Calculated properties

Calculations on MgRaSbH (P3m1) with PET-MAD-S 1.6 (machine-learned potential) yield a Voigt–Reuss–Hill shear modulus of 18.06 GPa, a Hill-averaged Young's modulus of 46.12 GPa, a c11 of 69.17 GPa, a c12 of 25.68 GPa, a c13 of 22.43 GPa and a c33 of 41.60 GPa.
With PET-OMAD-S (machine-learned potential), we obtain for B2AsBi (P-4m2) a Voigt–Reuss–Hill shear modulus of 67.23 GPa, a Hill-averaged Young's modulus of 165.0 GPa, a c11 of 205.8 GPa, a c12 of 30.59 GPa, a c13 of 65.54 GPa and a c33 of 172.5 GPa.
With PET-MAD-S 1.6 (machine-learned potential), we obtain for In2Ca3Ge (Cmmm) a Voigt–Reuss–Hill shear modulus of 23.51 GPa, a Hill-averaged Young's modulus of 58.61 GPa, a νH of 0.246, a polycrystalline longitudinal sound velocity of 4.009 km/s, a transverse sound velocity vt of the polycrystalline aggregate of 2.326 km/s and a θD from the mean sound velocity of 256.4 K.
Calculations on HgCd5SSe5 (R3) with Stillinger-Weber (force field) yield a Voigt–Reuss–Hill shear modulus of 30.36 GPa, a Hill-averaged Young's modulus of 76.81 GPa, a c11 of 96.74 GPa, a c12 of 35.42 GPa, a c13 of 31.18 GPa and a c33 of 101.1 GPa.
With vdW-DF2, we obtain for HgMg2I4 (R-3m) a Voigt–Reuss–Hill shear modulus of 6.34 GPa, a Hill-averaged Young's modulus of 16.30 GPa, a c11 of 33.86 GPa, a c12 of 11.96 GPa and a c13 of 4.84 GPa.
Calculations on GaPtTa (F-43m) with vdW-DF3-opt1 yield a Voigt–Reuss–Hill shear modulus of 71.04 GPa, a Hill-averaged Young's modulus of 189.4 GPa, a c11 of 250.9 GPa, a c12 of 157.6 GPa and a c44 of 94.17 GPa.
With BEEF-vdW, we obtain for Ba2SrO3 (Immm) a Voigt–Reuss–Hill shear modulus of 39.85 GPa, a Hill-averaged Young's modulus of 100.4 GPa, a νH of 0.260, a polycrystalline longitudinal sound velocity of 4.720 km/s and a transverse sound velocity vt of the polycrystalline aggregate of 2.688 km/s.
With PET-OMat-S (machine-learned potential), we obtain for Lu3Pd6Ag2Au (C2/m) a Voigt–Reuss–Hill shear modulus of 50.77 GPa, a Hill-averaged Young's modulus of 133.8 GPa, a highest Γ-point phonon frequency of the simulation cell of 166.3 cm⁻¹, a ΔH_mix relative to LuPd2Ag (P4/mmm) and LuPd2Au (P4/mmm) of 0.136 meV/atom, a νH of 0.318 and a polycrystalline longitudinal sound velocity of 3.909 km/s.
With MACE-MPA-0 (machine-learned potential), we obtain for Pt3Au5 (P4/mmm) a Voigt–Reuss–Hill shear modulus of 34.28 GPa, a Hill-averaged Young's modulus of 96.17 GPa, a c11 of 227.3 GPa, a c12 of 116.8 GPa, a c13 of 151.1 GPa and a c33 of 192.2 GPa.
Calculations on CuAu3In8 (Pm-3m) with PET-OMAD-S (machine-learned potential) yield a Voigt–Reuss–Hill shear modulus of 19.12 GPa, a Hill-averaged Young's modulus of 52.42 GPa, a highest Γ-point phonon frequency of the simulation cell of 159.4 cm⁻¹, a ΔH_mix relative to AuIn2 (Fm-3m) and CuIn2 (Fm-3m) of 3.130 meV/atom, a νH of 0.371 and a polycrystalline longitudinal sound velocity of 3.106 km/s.
Calculations on PtAl4Si (R-3m) with PET-OMAD-S (machine-learned potential) yield a Voigt–Reuss–Hill shear modulus of 41.84 GPa, a Hill-averaged Young's modulus of 110.1 GPa, a c11 of 163.7 GPa, a c12 of 78.76 GPa, a c13 of 58.79 GPa and a c33 of 178.9 GPa.
Calculations on LaTeO (I4/mmm) with DFT-PBEsol yield a Voigt–Reuss–Hill shear modulus of 21.03 GPa, a Hill-averaged Young's modulus of 57.21 GPa, a c11 of 125.0 GPa, a c12 of 51.49 GPa and a c13 of 38.66 GPa.
Calculations on Sr2SeH2 (P-3m1) with MACE-MPA-0 (machine-learned potential) yield a Voigt–Reuss–Hill shear modulus of 30.60 GPa, a Hill-averaged Young's modulus of 74.21 GPa, a c11 of 78.52 GPa, a c12 of 21.79 GPa, a c13 of 25.96 GPa and a c33 of 83.03 GPa.
Calculations on In3PAs2 (P63mc) with DFT-PBEsol yield a Voigt–Reuss–Hill shear modulus of 26.95 GPa, a Hill-averaged Young's modulus of 70.02 GPa, a c11 of 96.96 GPa, a c12 of 43.98 GPa, a c13 of 31.75 GPa and a c33 of 113.7 GPa.
With DFT-PBEsol, we obtain for Sr2Ba2AsSbI2 (P2/m) a Voigt–Reuss–Hill shear modulus of 14.54 GPa, a Hill-averaged Young's modulus of 36.59 GPa, a νH of 0.259, a polycrystalline longitudinal sound velocity of 3.078 km/s and a transverse sound velocity vt of the polycrystalline aggregate of 1.756 km/s.
With PET-OMat-S (machine-learned potential), we obtain for NbTi2N3 (Immm) a Voigt–Reuss–Hill shear modulus of 139.3 GPa, a Hill-averaged Young's modulus of 358.5 GPa, a νH of 0.286, a polycrystalline longitudinal sound velocity of 8.585 km/s, a transverse sound velocity vt of the polycrystalline aggregate of 4.697 km/s and a θD from the mean sound velocity of 721.2 K.
With DFT-PBEsol, we obtain for Ni2AuIn (P4/mmm) a Voigt–Reuss–Hill shear modulus of 68.27 GPa, a Hill-averaged Young's modulus of 180.7 GPa, a ħω_p (directional average) of 3.558 eV, a Drude plasma frequency for light polarized in the basal plane of 3.183 eV, a bare c-axis plasma frequency ωp,c of 4.210 eV and an orientationally averaged ρλ figure of merit of 21.32 10⁻¹⁶ Ω m².
Calculations on Al2ZnPtLa (I4mm) with SevenNet-l3i5 (machine-learned potential) yield a Voigt–Reuss–Hill shear modulus of 16.54 GPa, a Hill-averaged Young's modulus of 46.58 GPa, a c11 of 100.3 GPa, a c12 of 60.51 GPa, a c13 of 84.58 GPa and a c33 of 133.3 GPa.
With SevenNet-l3i5 (machine-learned potential), we obtain for AuK2I (Fm-3m) a Voigt–Reuss–Hill shear modulus of 3.73 GPa, a Hill-averaged Young's modulus of 10.37 GPa, a c11 of 27.86 GPa, a c12 of 9.38 GPa, a c44 of 1.82 GPa and a νH of 0.389.
With PET-MAD-S 1.6 (machine-learned potential), we obtain for AlGa2B3N2As4 (Cm) a Voigt–Reuss–Hill shear modulus of 79.30 GPa, a Hill-averaged Young's modulus of 193.7 GPa, a highest Γ-point phonon frequency of the simulation cell of 911.5 cm⁻¹, a ΔH_mix relative to GaB2NAs2 (P3m1) and GaAl2NAs2 (P3m1) of 109.8 meV/atom, a νH of 0.222 and a polycrystalline longitudinal sound velocity of 6.633 km/s.
With PET-OMAD-S (machine-learned potential), we obtain for AuAgS4 (P2/c) a Voigt–Reuss–Hill shear modulus of 19.47 GPa, a Hill-averaged Young's modulus of 50.68 GPa, a νH of 0.301, a polycrystalline longitudinal sound velocity of 3.344 km/s, a transverse sound velocity vt of the polycrystalline aggregate of 1.784 km/s and a θD from the mean sound velocity of 220.1 K.
Calculations on Pd2NiSn (P4/mmm) with MACE-MPA-0 (machine-learned potential) yield a Voigt–Reuss–Hill shear modulus of 60.22 GPa, a Hill-averaged Young's modulus of 158.5 GPa, a c11 of 202.0 GPa, a c12 of 117.7 GPa, a c13 of 113.1 GPa and a c33 of 203.1 GPa.
With MACE-MPA-0 (machine-learned potential), we obtain for MgW4AlC2 (P-6m2) a Voigt–Reuss–Hill shear modulus of 65.96 GPa, a Hill-averaged Young's modulus of 172.5 GPa, a c11 of 236.2 GPa, a c12 of 115.5 GPa, a c13 of 105.8 GPa and a c33 of 218.9 GPa.
Calculations on HgAg2SiSeTe3 (Cm) with MACE-MPA-0 (machine-learned potential) yield a Voigt–Reuss–Hill shear modulus of 11.18 GPa, a Hill-averaged Young's modulus of 30.32 GPa, a νH of 0.356, a polycrystalline longitudinal sound velocity of 2.881 km/s, a transverse sound velocity vt of the polycrystalline aggregate of 1.363 km/s and a θD from the mean sound velocity of 145.0 K.